When a Ga atom (neighbours O at 1.82, 1.83, 1.88 and 1.90 Å; nearest metal Ga at 2.84 Å; 2.56 Å from the defect) at interstitial H (charge +1; as a hydroxyl; nearest metals Ga at 2.4 Å, Ga at 2.5 Å, Ga at 2.5 Å, Ga at 2.6 Å and In at 3.2 Å) in amorphous In-Ga-O with In:Ga = 1:1 is calculated with r²SCAN (remark: not checked against measurements; a learned potential made the glass; without the cell's charged background, about 0.2 eV higher per unit of positive charge; with the core hole its sign may differ), the initial-state chemical shift of the Ga 1s binding energy from its mean in the defect-free film is 0.18 eV and the initial-state chemical shift of the Ga 1s XPS binding energy from the same atom's defect-free value is 0.24 eV.
We ran PBEsol on r2SCAN geometries on substitutional antimony on the platinum site in platinum dialuminide (PtAl2) [Fm-3m, No. 225] (remark: not checked against measurements) and found that its Sb impurity formation energy, referenced to bulk Sb and bulk Pt is 2.36 eV.
We ran RPBE on a Si dangling bond with three Si back-bonds in the near-interface region of Si(001) covered by HfO2 (0.7 Å into the Si from interface 2, the lower (001) face of Si against HfO2, total charge 0, reaction: Si-H + H2O → Si-OH + H2) (remark: one path at one site in one model; an end point may not be fully relaxed; the path dips below its end; not checked against measurements) and found that its ΔE of the final state (reference: passivated site alone at q = 0 and free H2O) is -0.71 eV.
We ran PBEsol on HSE06 geometries on substitutional beryllium on the aluminum site in α-aluminium oxide [R-3c, No. 167] (charge +1, spin 1, about C1 symmetry, nucleus: Al with 6 O at 1.84 to 2.02 Å, 1.98 Å from the atom with the most spin) and found that its ²⁷Al CQ is 4.08 MHz and its spin-up minus spin-down electron count in the atom's Voronoi cell is -0.008 electrons.
We ran HISS on O vacancy with added H near the amorphous ZrO2/amorphous Al2O3 interface (1.8 Å into the a-ZrO2 from interface 1) (remark: one site in one model; a metastable level in HSE06; the passivant doesn't stay bonded at the defect; its depth differs with its charge; the same calculation in HSE06 missed its lab check) and found that its (+3/+2) charge transition level above the VBM of amorphous ZrO2 is 4.83 eV and its (+2/+1) charge transition level above the VBM of amorphous ZrO2 is 2.12 eV.
We ran RPBE//r2SCAN+rVV10 on the reaction H(surface) + 1/2 F2(g) → F(surface) + 1/2 H2(g) on diamond(100)-(2×1), with one H on each dimer atom, after replacing 7.9 H per nm² by F (1.01 nm² cell) (remark: r2SCAN+rVV10 missed its lab check on metals) and found that its avg. reaction energy, zero to current coverage is -1.78 eV.
We ran binary-encounter-Bethe (BEB) theory on Hartree-Fock orbitals with an ωB97M-V threshold on gaseous WCl5(py) (name: pentachloro(pyridine)tungsten) (remark: not checked against measurements; its ionization threshold is unsure) and found that its Maxwellian-averaged ionization rate coefficient at an electron temperature of 2 eV is 5.7e-16 m³/s, its Maxwellian-averaged ionization rate coefficient at an electron temperature of 3 eV is 5.1e-15 m³/s, its Maxwellian-averaged ionization rate coefficient at an electron temperature of 5 eV is 3.6e-14 m³/s and its Maxwellian-averaged ionization rate coefficient at an electron temperature of 10 eV is 2e-13 m³/s.
We ran HSE06 on substitutional fluorine on the carbon site adjacent to substitutional vanadium on the silicon site in 4H-silicon carbide (4H polytype, charge -1, spin 3/2, on the hexagonal site of Si and the quasi-cubic site of C, about Cs symmetry, nucleus: Si with 3 C at 1.86 to 1.93 Å, 2.77 Å from the atom with the most spin, mean of 2 alike) (remark: the isotropic part lacks core polarization) and found that its eigenvalue of A(²⁹Si) closest to zero is -32.5 MHz, its intermediate-magnitude principal value of the ²⁹Si hyperfine tensor is -33.9 MHz and its largest-magnitude principal value of the ²⁹Si hyperfine tensor is -52.6 MHz.